Simulation summary

At the r2SCAN level, La3BiSn4O14 (R-3m) shows a formation energy from the elements of -2.52 eV per atom.
At the r2SCAN level, nalipoite (NaLi2PO4) shows a formation energy from the elements of -2.53 eV per atom.
According to r2SCAN, KCu(CO3)F (Pmc21) has a formation energy from the elements of -1.71 eV per atom.
According to r2SCAN, Sr2HfZrO6 (Fm-3m) has a formation energy from the elements of -3.58 eV per atom.